crystal  symmetry  case  method  lattice parameter along the a axis [Å]  cell parameter along the c axis [Å]  crystallographic density Dx [g/cm3]  mean nearest-neighbor separation [Å]  distance from antimony to the closest atom in its first coordination shell [Å]  first-shell Sb bond distance (max.) [Å]
Mn2RuAuSb2  P-4m2  +1% uniaxial strain along [110]  PBEsol  4.310  6.244  9.328  2.622  2.595  3.306